{"formula": "MoO₂(CH₃)Br_ads on molybdenum (110)", "xc": "rev-vdW-DF2", "shortest bond from adsorbate Mo to surface Mo [Å]": 2.48, "shortest Br-Mo distance (adsorbate Br, surface Mo) [Å]": 2.81, "shortest C-Mo distance (adsorbate C, surface Mo) [Å]": 2.54, "shortest H-Mo distance (adsorbate H, surface Mo) [Å]": 2.13, "shortest O-Mo distance (adsorbate O, surface Mo) [Å]": 2.09, "Mo–Br bond length in the adsorbate [Å]": 2.65}
{"formula": "MoO adspecies on the Si termination of Mo₃Si(110)", "xc": "rev-vdW-DF2", "shortest bond from adsorbate Mo to surface Mo [Å]": 2.42, "shortest Mo-Si distance (adsorbate Mo, surface Si) [Å]": 2.54, "shortest O-Si distance (adsorbate O, surface Si) [Å]": 1.72, "Mo–O bond length in the adsorbate [Å]": 1.92}
{"formula": "Mo(NH₃)(PF₃) on β-Mo₂N(001) with both Mo and N atoms in the terminating layer", "xc": "rev-vdW-DF2", "remark": "some starts fell apart, so it may be short-lived", "shortest bond from adsorbate Mo to surface Mo [Å]": 2.42, "shortest Mo-N distance (adsorbate Mo, surface N) [Å]": 2.52, "shortest P-Mo distance (adsorbate P, surface Mo) [Å]": 3.13, "Mo–P bond length in the adsorbate [Å]": 2.30, "longest F–P bond in the adsorbed species [Å]": 1.63, "Mo–N bond length in the adsorbate [Å]": 2.23}